Calculated properties

We ran rev-vdW-DF2 on a subsurface F interstitial in TiSi(210) (Si/Ti termination) (axes b < c < a, the most weakly bound atom of an adsorbed layer of 10.3 F atoms/nm² (10 per cell), with the others left on the surface, most stable site up to 2.15 Å deep) (remark: this method missed its lab check on pure metals; metastable, as a structure with a displaced host atom lies over 1 eV lower; reference state: metastable, as a structure with a displaced host atom lies lower) and found that its E − E(F on surface) is 2.29 eV.
We ran r2SCAN+rVV10 on rescaled rev-vdW-DF2 geometries on a subsurface F interstitial in NiSi(010) (Ni/Si termination) (axes b < a < c, the most weakly bound atom of an adsorbed layer of 5.2 F atoms/nm² (3 per cell), with the others left on the surface, most stable site up to 2.15 Å deep) (remark: the same calculation in rev-vdW-DF2 missed its lab check on pure metals; a host atom moved far off its site; metastable, as a structure with a displaced host atom lies lower) and found that its E − E(F on surface) is 4.00 eV.
When a subsurface F interstitial in Ti5Si3(0001) (Si/Ti termination) (the most weakly bound atom of an adsorbed layer of 4.2 F atoms/nm² (2 per cell), with the others left on the surface, most stable site 2.15 to 4.3 Å deep) is calculated with BEEF-vdW on rescaled rev-vdW-DF2 geometries (remark: the same calculation in rev-vdW-DF2 missed its lab check on pure metals), the E − E(F on surface) is 0.21 eV.
We ran BEEF-vdW on rescaled rev-vdW-DF2 geometries on interstitial F in the Mo(110) subsurface (the most weakly bound atom of an adsorbed layer of 10.7 F atoms/nm² (6 per cell), with the others left on the surface, most stable site 2.15 to 4.3 Å deep) (remark: the same calculation in rev-vdW-DF2 missed its lab check on pure metals) and found that its E − E(F on surface) is 4.63 eV.